Calculated properties

Bi1 Br3 Cl3 Hg1 Rb1 (space group P1, triclinic) was studied in PBEsol+D3(BJ), where its CBM effective mass equals 0.89 m_e.
Within HLE17, Cd3 S3 Se2 Zn2 (space group R3m, rhombohedral) is found to have a CBM effective mass of 0.19 m_e.
Within r2SCAN meta-GGA, Pt1 S1 Si1 (space group Pca2_1, orthorhombic) is found to have a CBM effective mass of 0.27 m_e.
Within r2SCAN+D3(BJ)-ATM, Ca1 Cd1 S4 Zn2 (space group Amm2, orthorhombic) is found to have a CBM effective mass of 0.20 m_e.
Within DFT (PBEsol), Cd1 Mg3 O4 (space group C2/m, monoclinic) is found to have a CBM effective mass of 0.28 m_e.
As2 Li1 O6 Ru1 (space group R3, rhombohedral) was studied in HSE06 hybrid DFT (remark: not the ground state; doubtful), where its CBM effective mass equals 1.70 m_e.
Hf1 K2 O6 W1 (space group Fm-3m, cubic) was studied in vdW-DF3-opt2 (remark: doubtful), where its CBM effective mass equals 0.47 m_e.
ScGa2AlN4 (space group Cmmm) was studied in TPSS, where its CBM effective mass equals 0.21 m_e.
Ca2 O3 Zn1 (space group Immm, orthorhombic) was studied in EV93, where its CBM effective mass equals 0.40 m_e.
Within rSCAN, Ga1 Li1 Si1 (space group P6_3/mmc, hexagonal) is found to have a CBM effective mass of 0.12 m_e.
Within DFT-LDA, Ga1 In3 S4 Te2 (space group Cm, monoclinic) is found to have a CBM effective mass of 0.20 m_e.
Bi2 Na1 Rb1 Te4 (space group C2, monoclinic) was studied in SG4, where its CBM effective mass equals 0.37 m_e.
O7 Sb2 Sc2 Sr1 (space group R32, rhombohedral) was studied in DFT (PBEsol), where its CBM effective mass equals 1.45 m_e.
Within r2SCAN+SOC, Ag2 Mg1 Se4 Si1 (space group I-42m, tetragonal) is found to have a CBM effective mass of 0.17 m_e.
Within N12, Hf1 O6 Ti1 Zn2 (space group R3, rhombohedral) (remark: doubtful) is found to have a CBM effective mass of 3.71 m_e.
Al1 N2 Sc1 (space group R3m, rhombohedral) (at the lattice parameters of GaAlN2) was studied in DFT (PBEsol), where its CBM effective mass equals 1.12 m_e.
Mg3Cd2ZnS6 (space group P3m1) was studied in optB86b-vdW, where its CBM effective mass equals 0.21 m_e.
F6 Li2 Si1 (space group P-31m, trigonal) was studied in r2SCAN meta-GGA, where its CBM effective mass equals 0.72 m_e.
Within DFT (PBEsol), Be3 Cd3 Se2 Te4 (space group P3m1, trigonal) is found to have a CBM effective mass of 0.12 m_e.
Be3CdS2Se2 (space group R3m) was studied in LAK, where its CBM effective mass equals 0.42 m_e.
Within HSE06+D3(BJ), Bi1 S2 Se1 Y1 (space group P2/m, monoclinic) is found to have a CBM effective mass of 0.30 m_e.
Within DFT (PBEsol), H4 S2 Sc4 Se1 Te1 (space group C2/m, monoclinic) is found to have a CBM effective mass of 0.25 m_e.
Cu4 Se4 Ti1 (space group I-42m, tetragonal) was studied in DFT-LDA, where its CBM effective mass equals 0.79 m_e.
Within DFT (PBEsol), Mg6 S5 (space group C2/m, monoclinic) (remark: doubtful) is found to have a CBM effective mass of 0.29 m_e.